Simulation summary

r²SCAN gives MgIr2In4 in R-3m a Vzz at the Ir nucleus of 2.15 ×10²¹ V/m² and a ηQ(Ir) of 0.00.
r²SCAN gives La3IrGa3 in C2/m a Vzz at the Ir nucleus of 22.3 ×10²¹ V/m², a ηQ(Ir) of 0.41, a magnitude of the Ir quadrupole coupling constant of 440 MHz and a highest NQR transition frequency for Ir of 226 MHz.
r²SCAN gives Rh2PtZn in I-4m2 a Vzz at the Pt nucleus of 4.41 ×10²¹ V/m² and a ηQ(Pt) of 0.00.
r²SCAN predicts that Ti2Mn2Ir2ZnAl in P-4m2 has a Vzz at the Mn nucleus of -0.57 ×10²¹ V/m², a Vzz at the Ir nucleus of -2.95 ×10²¹ V/m² and a ηQ(Ir) of 0.38.